HSE06 on r2SCAN geometries run on amorphous Ga-Zn oxide (Ga:Zn = 1:5), H atom (neighbours Zn at 1.61 Å (which has 3 O), Zn at 1.67 Å (3 O); nearest O at 2.75 and 2.76 Å) at interstitial H (charge -1; as H on metal; nearest metals Zn at 1.6 Å, Zn at 1.7 Å, Ga at 3.3 Å, Zn at 3.4 Å and Zn at 3.5 Å) (remark: such values missed their lab check, which had only other elements; a learned potential made the glass; usually not the lowest form at this charge; includes a lasting rearrangement of the glass) finished: quadrupolar coupling C_Q(²H) = 0.070 MHz, EFG asymmetry parameter η = 0.51
PBEsol run on palladium diffusion in the Ru lattice (remark: the same calculation in r2SCAN missed its lab check) finished: activation energy for migration of the Pd–vacancy pair on Ru sites = 2.46 eV
rev-vdW-DF2 run on the reaction Rh(CH2CHCHCH2)(Cp)* + O* → Rh(CH2CHCHCH2)* + cyclo[CH(O)CHCHCHCH]* on Rh(211) precovered with 7.9 O per nm², 1.78 nm² cell (remark: this method missed its lab check on clean surfaces' barriers; the surface itself rearranges; the layer rearranges into a higher form than its reference, and a lower one may exist; the clean surface's value is doubtful; only an estimate, as no saddle converged; the clean surface's cell may differ in width) finished: change in apparent activation energy relative to the clean surface, both measured from the gas phase = 4.15 eV
PBEsol run on Nb (Im-3m), Ti on Nb's site at the 1/2⟨111⟩ screw dislocation, Burgers vector 1/2⟨111⟩, line along ⟨111⟩, one defect per 8.5 Å of line (remark: the same calculation in r2SCAN missed its lab check in other metals) finished: defect–dislocation binding energy, positive for attraction = 0.14 eV
PBE0-D3(BJ)//ωB97X-D3(BJ) run on gas-phase dissociative electron attachment e⁻ + NiF(iPr-amd) → NiF + iPr-amd⁻, iPr-amd: N,N'-diisopropylacetamidinato (remark: not checked against measurements) finished: thermochemical onset at 0 K = 2.20 eV
r2SCAN on HSE06 geometries run on AlN, Be_Al-Zn_Al associate, charge -1, spin 1/2, about Cs symmetry, nucleus: N with 1 Be at 1.84 Å and 3 Al at 1.87 Å, 2.78 Å from the atom with the most spin (remark: in a test radical the isotropic part was over 25% off the all-electron value) finished: ¹⁴N isotropic hyperfine coupling constant = 12.4 MHz, axial part b of the ¹⁴N hyperfine interaction (A∥ = a_iso + 2b) = 5.15 MHz
optB88-vdW//rev-vdW-DF2 run on the reaction Zr(MeCp)* → Zr(cyclo[C(CH3)CHCCHCH])* + H* on Al-terminated D023-ZrAl3(110) (remark: this method puts whole depositions too far uphill) finished: reaction energy relative to isolated adsorbed species, without coadsorbate interactions = 0.61 eV
harmonic transition-state theory on RPBE//rev-vdW-DF2 run on decomposition of adsorbed CH3OH to adsorbed CH3 and adsorbed OH on Mo(321) with 6.3 preadsorbed I atoms per nm², 1.11 nm² cell (remark: a structure isn't fully relaxed; the program warned about an electronic state) finished: log₁₀ of the forward rate constant k_f (s⁻¹) at 200 °C = -0.7, log₁₀ of the forward rate constant k_f (s⁻¹) at 300 °C = 1.9, log₁₀ of the forward rate constant k_f (s⁻¹) at 400 °C = 3.7, log10(k_rev/s⁻¹) at 300 °C, per site at unit coverages = -7.8, log10 of the reactive sticking probability at 300 °C, assuming no blocking by the layer = -15.1
PBE0-D3(BJ) on r2SCAN+rVV10 geometries run on glassy GeSe, one H2 molecule, at one cell's lowest site, centred 3.35 Å from the nearest atom of the undisturbed glass, closest contact H to Se 3.09 Å (remark: not checked against measurements; a learned potential made the glass) finished: incorporation energy relative to the isolated gas species (negative if bound) = -0.14 eV
ωB97M-V/SMD//B3LYP-D4 run on transition state 4 for hydrolytic Si-O bond scission in Si(OH)2F-OSi(OH)3, a cluster model of SiO2, in water, 6 further explicit waters, in pure water, associative path; at this point: Si-O breaks finished: Wiberg index of the scissile Si–O bond to the leaving group = 0.10, partial charge on the central Si from IAO population analysis = 1.98 e, leaving-oxygen IAO charge = -0.90 e
binary-encounter-Bethe (BEB) theory on G0W0 levels//ωB97X-D3(BJ) run on gaseous WOCl4(py), name: tetrachlorooxo(pyridine)tungsten (remark: not checked against measurements) finished: electron-impact total ionization cross section (TICS) at 12 eV = 0.877 Å², electron-impact total ionization cross section (TICS) at 15 eV = 4.67 Å², electron-impact total ionization cross section (TICS) at 20 eV = 12.2 Å², electron-impact total ionization cross section (TICS) at 30 eV = 22.7 Å², electron-impact total ionization cross section (TICS) at 50 eV = 31.2 Å², electron-impact total ionization cross section (TICS) at 70 eV = 32.9 Å²
ωB97M-V//ωB97X-D3(BJ) run on gas-phase abstraction from IrCl(CO)3 by SiCl3 to form Ir(CO)3 and SiCl4 (remark: this method missed its lab check on transition metals' reaction enthalpies; strong spin-orbit coupling is left out) finished: ΔH_rxn at 298 K = -73.1 kJ/mol, ΔG_r at 1 bar and 100 °C = -68.2 kJ/mol, ΔG_r at 1 bar and 200 °C = -67.2 kJ/mol, ΔG_r at 1 bar and 300 °C = -66.2 kJ/mol, ΔG_r at 1 bar and 400 °C = -65.3 kJ/mol
transition-state theory on r2SCAN on r2SCAN+rVV10 geometries run on glassy GeSe2, one NH3 molecule (remark: not checked against measurements; a learned potential made the glass; may hold only below about 10^2 Pa; uncertain by an order of magnitude or more; a real film may be far more permeable; in some cells a lower path may be missing, or the top is approximate, as no saddle converged, or one of the path's saddles is unconfirmed, so the barrier may be too low) finished: lg P at 25 °C (permeability P in mol/(m·s·Pa), dilute permeant, median over 5 cells) = -24.0
HSE06 run on alpha-quartz SiO2 (P3_221), Ge_Si-O_i associate, in its lowest form at each charge (remark: not checked against measurements) finished: lowest principal elastic dipole moment at charge 0 (positive sign: defect expands the lattice) = -1.2 eV, middle principal value of the elastic dipole tensor P_ij at q = 0 (positive = expands the crystal) = 1.6 eV, P_1 in the 0 charge state (elastic dipole principal values ordered P_1 ≥ P_2 ≥ P_3, positive for dilatation of the crystal) = 10.4 eV
rev-vdW-DF2 run on clean Al(111), band of the antisymmetric C-H stretch of CH3 bonded to N (the higher in wavenumber of 2 such; 10 modes per cell) at the reacting site after the step Hf(NMe2)4 → Hf(NMe2)3* + NMe2*, 1.1 nm² cell (remark: not checked against measurements; the product may have lower forms) finished: IR intensity per cell with the field normal to the surface = 48 km/mol
r2SCAN ΔSCF on r2SCAN+rVV10 geometries run on OH-terminated amorphous InGaZnO4 (6.9 OH nm⁻²), surface In atom (bonded to 4 O; 4.3 Å below the adsorbate-free surface's top heavy atom) beside the adsorbed product of the step O-H* + O-AlMe(OiPr)* → (O)2Al(OiPr)* + CH4 (earlier: AlMe2(OiPr) monomer binds at O-H and loses Me as CH4), coverage 0.86 per nm² (remark: its lab check passed, but had no case like this; one small patch, and a learned potential made the glass; the surface is metastable, as it has a lower form; its calibration, in a metal, may not carry over; the product may have lower forms) finished: In 3d5/2 BE (vs. E_vac of the adsorbate-free surface, one-point calibration to experiment) = 448.86 eV
HSE06 run on MgO, Pd_Mg, charge +1, spin 1/2, about D4h symmetry finished: total spin-up minus spin-down population of the Mg atoms = 0.01 electrons, total spin-up minus spin-down population of the O atoms = 0.38 electrons, total spin-up minus spin-down population of the Pd atoms = 0.61 electrons
RPBE//rev-vdW-DF2 run on elementary step *SiHI2 → *SiI2 + *H on the Si/Ti-terminated (131) facet of TiSi2 (C54 structure, a < b < c) (remark: not checked against measurements) finished: reaction energy relative to isolated adsorbed species, without coadsorbate interactions = 0.33 eV
HSE06 run on an N vacancy with added H near the interface of SiO2 on the polar faces of GaN, 1.3 Å into the GaN from interface 1, the Ga face, (0001), of GaN against SiO2 (remark: one site in one model; the defect moves or rebonds away from this site; includes a wider rearrangement of the stack; an unsure charge correction; its depth differs with its charge; not checked against measurements) finished: binding energy of H relative to a free H atom (positive if bound), charge state +2 before and after binding = 2.67 eV, H removal energy referenced to the free atom at E_F = (E_c + E_v)/2 of GaN (positive if bound) = 1.92 eV
r2SCAN run on TiAl3 (I4/mmm), D022 structure, in shear on (010) along [100], other stresses relaxed finished: min. Ti-Al distance at max. stress (neighbors defined at zero strain) = 2.53 angstrom, d_max(Ti–Al) at peak stress over pairs that are neighbors at zero strain = 3.16 angstrom, minimum Al–Al distance at maximum stress among atoms that are neighbors in the unstrained crystal = 2.53 angstrom, longest Al–Al bond length at peak stress (bonds as defined in the unstrained crystal) = 3.16 angstrom
r2SCAN+rVV10 run on HfO2:Ti (Pca2₁, Ti on 12.5% of cation sites), (111) film at +2% biaxial strain, one quasi-random Hf28Ti4O64 cell, lowest unconstrained path found for polarization reversal in 32 formula units (remark: not checked against measurements; the saddle is unconfirmed) finished: switching barrier E_b = 23.8 meV per formula unit
RPBE//r2SCAN+rVV10 run on I adsorbed on clean Ge(100)-p(2×2) with tilted dimers, 1.6 atoms/nm², removal of one surface atom as GeI2(g), 1.28 nm² cell (remark: not checked against measurements; an upper bound) finished: ΔE_rem (minimum over sites found, any ligands supplied by the surface) = 2.39 eV
DD-r2SCAN run on beta-Si3N4 (P63/m), Ti on Si's site next to interstitial H, in its lowest form at each charge (remark: not checked against measurements) finished: trap level E_t − E_v (0/-1) = 3.67 eV, rate of change with pressure of E_T − E_V for the (0/-1) level = -5 meV/GPa, ∂(E_CBM − ε(0/-1))/∂P = 19 meV/GPa
binary-encounter-Bethe (BEB) theory on G0W0 levels//ωB97X-D3(BJ) run on gaseous AlMe3(NCMe), name: (acetonitrile)trimethylaluminium (remark: not checked against measurements) finished: electron-impact total ionization cross section (TICS) at 70 eV = 20.5 Å², electron-impact total ionization cross section (TICS) at 100 eV = 19.6 Å², electron-impact total ionization cross section (TICS) at 200 eV = 15.2 Å², electron-impact total ionization cross section (TICS) at 500 eV = 8.71 Å², electron-impact total ionization cross section (TICS) at 1000 eV = 5.23 Å²